{"formula": "monoclinic ordered Ge0.5Si0.5O2", "sg": "P2_1", "case": "-1.2% biaxial strain in the (100) plane", "xc": "TPSS", "hole mass (harmonic mean over directions) [m_e]": 2.801}